PBEsol ΔSCF on r2SCAN+rVV10 geometries gives a Zr atom (in C6H17N3Zr; bonded to 3 N and C, and to 2 O of the surface) of the adsorbed product of the step O-Zr(NMe2)3* + O → O-Zr(NMe2)2(NMeCH2)* + OH (earlier: Zr(NMe2)4 binds at O-H and loses NMe2 as HNMe2) on (101) face of alpha-cristobalite SiO2 carrying 4.9 hydroxyls per square nanometre as single silanols (adsorption density 0.61 nm⁻²) (remark: not checked against measurements; the product may have lower forms; less sure for a transition metal in a compound) a ΔEB(Zr 3d5/2) vs. Zr bonded to 4 N in the free Zr(NMe2)4 molecule of 0.72 eV.
LDA gives zinc blende Zn0.67Mg0.33O doped with Si on 4.17% of cation sites, charge-compensated by cation vacancies on 4.17% of cation sites (fully relaxed, single Zn28Mg16Si2O48 SQS) (remark: not checked against measurements) an energy referenced to the wurtzite polymorph of 39.8 meV per formula unit.
PBE0-D3(BJ)/SMD//B3LYP-D4 gives the aqueous cleavage of the Si-Si bond of SiH2(NH2)-SiH3 (a cluster model of silicon-rich nitride) by F⁻ (1 M etchant, 3 more waters treated explicitly, associative channel) (remark: this method missed its lab check) a complexation free energy at 25 °C (reactant complex minus separated reactants) of 29.1 kJ mol⁻¹, a Gibbs free energy change at 25 °C from the separated reactants to transition state 1 (Si-F bond-forming step) of 51.9 kJ mol⁻¹, a free-energy difference at 25 °C (first intermediate, an adduct, minus separated reactants) of 38.4 kJ mol⁻¹, a G_rel of the 2nd TS (H transfer, 25 °C, reference: reactants at infinite separation) of 48.5 kJ mol⁻¹, a G(INT2, adduct) − G(separated reactants) at 25 °C of 35.1 kJ mol⁻¹ and a ΔG‡ for Si-O bond formation via TS3 measured from the separated reactants at 25 °C of 70.6 kJ mol⁻¹.
r2SCAN gives the S_Si–Ni_i pair in diamond cubic Si (Fd-3m, cubic) (charge 0, Cs symmetry, atom: the defect's S, with 1 Ni and 3 Si as neighbours) an on-site force constant along the stiffest axis (all other atoms fixed) of 14.8 eV/Å², an intermediate principal value of the onsite force-constant tensor Φii (all other atoms clamped) of 6.05 eV/Å² and a self-force constant along the softest principal axis with the rest of the lattice frozen of 4.90 eV/Å².
RPBE//r2SCAN+rVV10 gives the etch step CH3Cl(g) → CH3 (on 3 Ta) + Cl (on 3 Ta) (CH3Cl breaking its C-Cl bond) on θ-TaN(0001) with Ta as the outermost layer, clean (lateral cell area of 0.89 nm²) (remark: not checked against measurements; its electronic state is in doubt; the surface is metastable, as it has a lower form) an intrinsic activation energy (relative to the adsorbed reactant) of 0.09 eV, a ΔETS (relative to the separated reactants) of -0.14 eV and a barrier height for the reverse reaction of 3.00 eV.
r2SCAN gives vacancy-mediated Hf diffusion in IrAl (Pm-3m, cubic) (begun from Hf on an Ir site and an Ir vacancy, lowest pair configuration with Hf relocated to an Al site) (remark: this method missed its lab check; the ideal crystal is unstable in this method; may not be converged with the cell's size; an upper bound) an extrinsic diffusion activation energy (fixed vacancy concentration) of 3.87 eV.
HSE06 gives the Zn_Cu–V_O pair in Cu2O (Pn-3m, cubic) (lowest-energy configuration for each charge state) (remark: not checked against measurements) a formation energy relative to the unstrained crystal at -1.5% hydrostatic volume strain, charge -1, Fermi energy at the valence band edge of -134 meV, a formation energy relative to the unstrained crystal at +1.5% hydrostatic volume strain, charge -1, Fermi energy at the valence band edge of 111 meV, a strain-induced change in formation energy of the defect in charge state -1 with the Fermi level at the valence band maximum, most favourable orientation, (001) biaxial strain of -2% of -121 meV, a strain-induced change in formation energy of the defect in charge state -1 with the Fermi level at the valence band maximum, most favourable orientation, (001) biaxial strain of +2% of -74 meV, a change in defect formation energy at -1% strain under uniaxial stress along [110] for charge state -1, most favorable orientation, Fermi level at the VBM of -44 meV and a change in defect formation energy at +1% strain under uniaxial stress along [110] for charge state -1, most favorable orientation, Fermi level at the VBM of -28 meV.
PBEsol on HSE06 geometries predicts that N on O's site next to a vacancy of Mg in MgO (Fm-3m) (charge 0, spin 1/2, about Cs symmetry, nucleus: O with 6 Mg at 1.96 to 2.16 Å, 3.24 Å from the atom with the most spin) (remark: this charge is never the stable one) has a ¹⁷O A_iso of -3.36 MHz, an A_dip(¹⁷O) (A∥ = A_iso + 2A_dip) of -2.35 MHz, a ¹⁷O nuclear quadrupole coupling e²Qq/h of -0.49 MHz and a ∫(ρ↑ − ρ↓) dV over the atom's Voronoi cell of 0.014 electrons.